Simulation summary

Within PET-OMAD-S (machine-learned potential), RhRuAl2 [Fm-3m] is found to have a longitudinal speed of sound in a polycrystal of 6.538 km/s, a transverse speed of sound in a polycrystal of 3.738 km/s and an elastic Debye temperature of 524.9 K. BeCd$_2$ZnSe$_4$ [R3m] was studied in LDA (remark: doubtful: it includes the strain energy of another functional's geometry), where its formation energy equals -0.55 eV/atom. Mg$_6$NiPtPd$_4$ [I4/mmm] (+1.6% [001] uniaxial strain, lateral dimensions fixed) was studied in MACE-MPA-0 (machine-learned potential) (remark: doubtful: it relaxed to a cell whose proportions differ from the given one's by over 8%), where its energy relative to the unstrained cell equals 1.282 meV/atom and its uniaxial stress, positive in tension equals 1.586 GPa. AlSiAs [Cm] was studied in SOGGA (remark: doubtful), where its mean electronic relative permittivity equals 11.39 and its long-wavelength refractive index (mean over directions) equals 3.376. Within PBEsol+D3(BJ), 6H-SiC [P6$_3$mc] is found to have a calculated band gap of 1.91 eV. Experiment gives it a band gap of 2.9 eV (6H, 300 K, indirect). Within PBEsol, TaNi$_2$Sn [Fm$\bar{3}$m] (remark: without LO-TO splitting) is found to have a highest zone-center phonon of 185 cm-1. La$_3$FeSb [P4mm] was studied in PBEsol, where its lowest optical phonon at the zone centre (negative if imaginary) equals 41.91 cm⁻¹. Within PET-OMAD-S (machine-learned potential), BiPO$_4$ [I4$_1$/a] is found to have a shear modulus (Hill average) of 37.08 GPa, a Young's modulus (Hill average) of 102.4 GPa, an elastic constant C11 of 215.5 GPa, an elastic constant C12 of 137.7 GPa, an elastic constant C13 of 100.7 GPa and an elastic constant C33 of 186.8 GPa. Al$_3$BSb$_4$ [Amm2] was studied in HSE12s, where its calculated band gap equals 0.34 eV. Zr2CO [R-3m] (+1% uniaxial strain along [0001]) was studied in PBEsol, where its resistivity from phonons at 300 K (in the basal plane) equals 11.83 μΩ cm, its resistivity from phonons at 300 K (along c) equals 33.01 μΩ cm, its electron-phonon coupling constant λ equals 0.448 and its electrons' mean free path at 300 K equals 8.014 nm. Rb$_5$LiO$_6$ [Imm2] was studied in r2SCAN, where its density equals 3.505 g/cm³, its mean distance to the nearest neighbour equals 2.050 Å, its lattice constant a equals 6.170 Å, its lattice constant b equals 11.39 Å, its lattice constant c equals 7.149 Å and its mean distance from Rb to its 6 nearest neighbours equals 2.834 Å. VW$_2$CN$_2$ [C2] was studied in PET-OMAD-S (machine-learned potential), where its formation energy equals -0.67 eV/atom. NbAu [P21/m] was studied in r2SCAN, where its density equals 13.61 g/cm³, its mean distance to the nearest neighbour equals 2.856 Å, its lattice constant a equals 2.856 Å, its lattice constant b equals 2.857 Å, its lattice constant c equals 8.670 Å and its β of the conventional cell equals 90.03 °. Sn$_3$S [R$\bar{3}$c] was studied in HSE06, where its density of states within about 0.2 eV of the Fermi level equals 0.444 states/eV per atom. Within PBEsol, CsInCl$_2$ [C2/c] is found to have a static dielectric constant of 11.5. Within vdW-DF3-opt1, CaMgSi [P4/nmm] is found to have a formation energy of -0.46 eV/atom. Within HSE06, MoCu$_2$ [Fd$\bar{3}$m] (in the MoNi$_2$ lattice) is found to have a calculated band gap of 0.00 eV. ordered Mg$_{0.875}$Hg$_{0.125}$O [Cmmm] was studied in PET-OMAD-S (machine-learned potential), where its shear modulus (Hill average) equals 90.69 GPa, its Young's modulus (Hill average) equals 226.1 GPa, its Poisson's ratio (Hill average) equals 0.246, its longitudinal speed of sound in a polycrystal equals 7.260 km/s, its transverse speed of sound in a polycrystal equals 4.212 km/s and its elastic Debye temperature equals 643.2 K. Cd4Se2STe [Pm] was studied in HISS, where its calculated smallest direct gap equals 1.527 eV. Cu$_2$HfP$_2$ [P$\bar{3}$m1] (4 GPa) was studied in HSE06, where its density of states within about 0.2 eV of the Fermi level equals 0.076 states/eV per atom. Within HSE06, IrCu3 [Pmmm] is found to have a volume of 12.7 Å³/atom. Nb$_2$PtAl$_3$ [Cmmm] was studied in HISS, where its volume equals 15.7 Å³/atom. Within PET-OMat-S (machine-learned potential), PdNiIn$_2$ [P4/mmm] is found to have a lowest optical phonon at the zone centre (negative if imaginary) of 91.55 cm⁻¹. Within WC, Cu2GaAlTe4 [I-4] is found to have a hole mass (harmonic mean over directions) of 0.195 m_e.